Simulation summary

SevenNet-l3i5 (machine-learned potential) run on CuKS in Cmcm finished: heat of formation = -0.77 eV/atom
DFT-r2SCAN run on MoSi2C3 in Imm2 finished: heat of formation = 0.17 eV/atom
optB88-vdW run on Br3CdI3InTl in P1 finished: heat of formation = -0.98 eV/atom
DFT-PBEsol run on AsIrTe in Pmn2_1 (remark: doubtful: two programs disagree under PBEsol) finished: heat of formation = -0.42 eV/atom
DFT-r2SCAN run on InGa2AsNSb in P1 finished: heat of formation = -0.18 eV/atom
BEEF-vdW run on SrMgTiPt2 in I-4m2 finished: heat of formation = -0.74 eV/atom
r2SCAN+SOC run on AlC2SnY6 in Fm-3m finished: heat of formation = -0.72 eV/atom
DFT-PBEsol run on Ti2RhPtGa2 in P-6m2 finished: heat of formation = -0.81 eV/atom